At the HISS level, a complex of a missing O atom and Sn on the Hf site in monoclinic HfO₂ (O sublattice position coordinated by 3 Hf atoms, mean separation 2.08 Å, total spin magnetization 0 μB (charge state +2), 1 μB (charge state +1), metastable state of the +2 defect) (remark: one charge is never the lowest (negative U); the host also self-traps holes; such values missed their lab check) shows a vertical emission energy for recombination of a valence band hole with the defect in charge state +1 of 2.24 eV and a vertical hole photoionization energy of the defect in charge state +2 of 5.44 eV.